First-principles data

Q: What does r²SCAN+rVV10 on rescaled rev-vdW-DF2 geometries give for substitutional Ni at a site 3.0 Å below the Mo(100) surface (remark: the same calculation in rev-vdW-DF2 missed its lab check on pure metals)?
A: The ΔE_subst with ferromagnetic Ni(s) as source and Mo(s) as sink is 1.11 eV.

Task: estimate the rev-vdW-DF2 result for I in place of one Sc atom 4.8 Å below the Sc-terminated ScSi(010) surface (axes c < a < b) (remark: this method missed its lab check on pure metals; run without spin, though it may be magnetic; metastable, as a structure with a displaced host atom lies lower).
Answer: substitution energy of I for Sc (I referenced to gas-phase HI minus ½ H₂, Sc to solid Sc) 3.78 eV

Q: What does RPBE on rescaled rev-vdW-DF2 geometries give for Ni-terminated δ-Ni₂Si(100) with Sc substituted for one Ni atom 3.8 Å below the surface (unit cell with b < a < c) (remark: the same calculation in rev-vdW-DF2 missed its lab check on pure metals; the clean slab may be magnetic; a whole plane shifted sideways, so it may depend on the slab's size)?
A: The substitution energy of Sc for Ni relative to solid Sc and ferromagnetic bulk Ni is 0.80 eV.

Q: What does r²SCAN+rVV10 on rescaled rev-vdW-DF2 geometries give for the Si-terminated hexagonal MoSi₂(10-11) surface with one Si atom 4.5 Å below it replaced by Sb (remark: the same calculation in rev-vdW-DF2 missed its lab check on pure metals)?
A: The reaction energy of Sb-for-Si substitution by SbH₃ gas, with 3/2 H₂(g) and solid Si as by-products is 0.84 eV.

Task: estimate the BEEF-vdW on rescaled rev-vdW-DF2 geometries result for Mg in place of one N atom 0.8 Å below the N-terminated ε-TaN(10-11) surface (Mg relaxes off the site) (remark: the same calculation in rev-vdW-DF2 missed its lab check on pure metals).
Answer: E_f(Mg_N) with μ_Mg from bulk Mg and μ_N = E(NH₃, g) − 3/2 E(H₂) 1.17 eV

Task: estimate the r²SCAN+rVV10 on rescaled rev-vdW-DF2 geometries result for Sb_Ni in FM Ni(111) (site depth 2.0 Å) (remark: the same calculation in rev-vdW-DF2 missed its lab check on pure metals).
Answer: reaction energy for substituting Sb for Ni, consuming SbH₃(g) and releasing 3/2 H₂(g) and ferromagnetic Ni(s) -1.11 eV and ΔE_seg (this site minus the equivalent site at 4.0 Å depth) 0.10 eV

Q: What does DFT-r2SCAN give for Sb_Ru in a-Ru₇₀Ta₃₀ (sample mean, one value per site) (remark: not checked against measurements; a learned potential made the glass)?
A: The substitutional formation energy referenced to bulk Sb and bulk Ru is 0.55 eV.

Task: estimate the rev-vdW-DF2 result for Zr in place of one Al atom 2.4 Å below the Al(111) surface (remark: this method missed its lab check on pure metals).
Answer: ΔE_sub (Zr from Zr(s), Al to Al(s)) -1.13 eV and ΔE_seg (this site minus the equivalent site at 4.7 Å depth) 0.25 eV

Q: What does RPBE on rescaled rev-vdW-DF2 geometries give for Pd in place of one Al atom in the top plane of the Al-terminated Al3Ti(110) surface (remark: the same calculation in rev-vdW-DF2 missed its lab check on pure metals)?
A: The ΔE_sub (Pd from Pd(s), Al to Al(s)) is -0.46 eV and the ΔE_seg (this site minus the equivalent site at 5.4 Å depth) is -0.25 eV.

Q: What does r²SCAN+rVV10 on rescaled rev-vdW-DF2 geometries give for substitutional Pd at the Ti site 0.8 Å below the Si/Ti-terminated TiSi(210) surface (b < c < a setting) (remark: the same calculation in rev-vdW-DF2 missed its lab check on pure metals)?
A: The ΔE_sub (Pd from Pd(s), Ti to Ti(s)) is 0.99 eV and the ΔE_seg (this site minus the equivalent site at 5.1 Å depth) is -0.94 eV.

Task: estimate the BEEF-vdW on rescaled rev-vdW-DF2 geometries result for Ta-substituted NiAl(100) (Al-terminated, one Al → Ta, site depth 2.9 Å) (remark: the same calculation in rev-vdW-DF2 missed its lab check on pure metals; the clean slab may be magnetic).
Answer: ΔE_sub (Ta from Ta(s), Al to Al(s)) 1.36 eV

Q: What does r²SCAN+rVV10 on rescaled rev-vdW-DF2 geometries give for Zr in place of one Cu atom 3.7 Å below the Cu(110) surface (remark: the same calculation in rev-vdW-DF2 missed its lab check on pure metals)?
A: The ΔE_sub (Zr from Zr(s), Cu to Cu(s)) is 0.65 eV.

Task: estimate the rev-vdW-DF2 result for one Pt_Si substitutional defect at 5.1 Å depth under the C49-TiSi₂(021) surface with Si termination (a < c < b axis convention) (remark: this method missed its lab check on pure metals; the real surface would probably be partly covered by its own adatoms).
Answer: ΔE_sub (Pt from Pt(s), Si to Si(s)) -0.24 eV

Q: What does RPBE on r²SCAN geometries give for K_Ta in a-Ir₄₅Ta₅₅ (sample mean, one value per site) (remark: not checked against measurements; a learned potential made the glass; only 2 sites gave a value)?
A: The substitutional formation energy referenced to bulk K and bulk Ta is 6.13 eV.

Q: What does PBEsol on r²SCAN geometries give for K substituting for Ti in amorphous Ti₃₈B₂₅N₃₇ (mean across local environments, one per site) (remark: not checked against measurements; a learned potential made the glass)?
A: The substitutional formation energy referenced to bulk K and bulk Ti is 4.16 eV.

Q: What does rev-vdW-DF2 give for Pt in place of one Ni atom 3.3 Å below the Ni/Si-terminated NiSi(010) surface (axes b < a < c) (remark: this method missed its lab check on pure metals)?
A: The substitution energy of Pt for Ni relative to solid Pt and ferromagnetic bulk Ni is -0.18 eV and the ΔE_seg (this site minus the equivalent site at 5.0 Å depth) is -0.01 eV.

Q: What does RPBE on r²SCAN geometries give for Ga_W in a-W₃₉Si₂₃N₃₈ (sample mean, one value per site) (remark: not checked against measurements; a learned potential made the glass)?
A: The substitutional formation energy referenced to bulk Ga and bulk W is 0.41 eV.

Task: estimate the r²SCAN+rVV10 on rescaled rev-vdW-DF2 geometries result for Rh in place of one Al atom in the top plane of the Al/Rh-terminated RhAl(110) surface (remark: the same calculation in rev-vdW-DF2 missed its lab check on pure metals).
Answer: ΔE_sub (Rh from Rh(s), Al to Al(s)) 2.79 eV and ΔE_seg (this site minus the equivalent site at 4.3 Å depth) -0.58 eV

Q: What does RPBE on r²SCAN geometries give for Bi_Ta in a-Ta₇₅Si₂₅ (sample mean, one value per site) (remark: not checked against measurements; a learned potential made the glass)?
A: The substitutional formation energy referenced to bulk Bi and bulk Ta is 2.70 eV.

Task: estimate the DFT-r2SCAN result for Hf_Ru in a-Ru₈₀P₂₀ (sample mean, one value per site) (remark: not checked against measurements; a learned potential made the glass).
Answer: substitutional formation energy referenced to bulk Hf and bulk Ru -1.75 eV

Task: estimate the BEEF-vdW on rescaled rev-vdW-DF2 geometries result for substitutional Sc at a site 3.0 Å below the Ru(10-10) surface (remark: the same calculation in rev-vdW-DF2 missed its lab check on pure metals).
Answer: ΔE_sub (Sc from Sc(s), Ru to Ru(s)) -0.62 eV and ΔE_seg (this site minus the equivalent site at 4.6 Å depth) -0.21 eV

Task: estimate the r²SCAN+rVV10 on rescaled rev-vdW-DF2 geometries result for Ag in place of one Ti atom 1.1 Å below the Si/Ti-terminated Ti5Si3(0001) surface (remark: the same calculation in rev-vdW-DF2 missed its lab check on pure metals; the slab may have a lower magnetic state).
Answer: ΔE_sub (Ag from Ag(s), Ti to Ti(s)) 2.38 eV and ΔE_seg (this site minus the equivalent site at 3.8 Å depth) 0.04 eV

Task: estimate the RPBE on r²SCAN geometries result for Zr_Nb in a-Ni₆₀Nb₄₀ (sample mean, one value per site) (remark: not checked against measurements; a learned potential made the glass; only 2 sites gave a value).
Answer: substitutional formation energy referenced to bulk Zr and bulk Nb -0.42 eV

Task: estimate the rev-vdW-DF2 result for TiN(100) with Si in place of one N atom 4.3 Å below the surface (remark: this method missed its lab check on pure metals; run without spin, though it may be magnetic).
Answer: E_f(Si_N) with μ_Si from bulk Si and μ_N = E(NH₃, g) − 3/2 E(H₂) 6.08 eV